Simulation summary

[GGA-PBEsol] RuNiSi2 (space group P4/mmm): ρλ figure of merit for c-axis transport = 20.45 10⁻¹⁶ Ω m²
[TPSS] WMo3 (space group C2/m), Immm ordering: calculated band gap = 0.00 eV
[CHGNet 0.3.0 (machine-learned potential)] CaTiO2Se (space group Amm2): V/N = 16.9 A^3/atom
[SevenNet-l3i5 (machine-learned potential)] CuAg2Sn (space group Fm-3m): stiffness matrix element C11 = 80.02 GPa, stiffness matrix element C12 = 100.1 GPa, stiffness matrix element C44 = 23.26 GPa
[GGA-PBEsol] In2GaAlO6 (space group R3) (remark: without LO-TO splitting): highest Γ-point phonon frequency = 645 cm-1
[r²SCAN] CaPbPBr (space group Pmm2): ΔHf = -0.96 eV/atom
[MACE-MPA-0 (machine-learned potential)] Mg3ZnO4 (space group C2/c): ΔHf = -2.49 eV/atom
[GGA-PBEsol] SnGeSi2O8 (space group Cmm2) (remark: without LO-TO splitting): highest Γ-point phonon frequency = 865 cm-1
[rSCAN] Bi3SbSe6, atomically thin sheet, uniaxially strained in-plane by +1%, normal to a shortest lattice vector: calculated band gap = 0.93 eV
[PW91] RuFeGa2 (space group P4/mmm), under 6 GPa pressure: calculated band gap = 0.00 eV
[SevenNet-l3i5 (machine-learned potential)] MgMnTe2 (space group Cm): Hill shear modulus = 13.12 GPa, E_VRH = 35.04 GPa, Poisson's ratio νH in the Hill approximation = 0.335, polycrystalline P-wave velocity = 3.576 km/s, polycrystalline transverse sound velocity = 1.780 km/s, elastic Debye temperature θD = 184.4 K
[DFT-LDA] Pt4SiGe5 (space group Imm2) (remark: doubtful: it includes the strain energy of another functional's geometry): ΔHf = 0.16 eV/atom